| Compound | Space group | Method | Calculated band gap [eV] |
|---|---|---|---|
| LiAgCl4 | C2/c | r²SCAN+rVV10 | 0.85 |
| monoclinic Pd₃Te₂ | P2₁/m, monoclinic | r2SCAN meta-GGA | 0.00 |